Within HSE12s+SOC, VNb2CN2 (space group Amm2) (at the lattice parameters of TaNb2CN2) is found to have a N(E) within ~0.2 eV of EF of 0.370 states/eV per atom.
MnSiAl (space group P42/mmc) was studied in v2-sregTM, where its N(E) within ~0.2 eV of EF equals 0.432 states/eV per atom, its spin polarisation near the Fermi level equals 4.66 % and its maximum site-projected spin moment equals 1.183 Bohr magnetons.
Within WC, TiNi (space group P4/nmm) is found to have a N(E) within ~0.2 eV of EF of 1.266 states/eV per atom and an average Fermi velocity of 1.939 10⁵ m/s.
Within vdW-DF3-opt1, RuGeSi (space group P-62m) is found to have a N(E) within ~0.2 eV of EF of 0.700 states/eV per atom.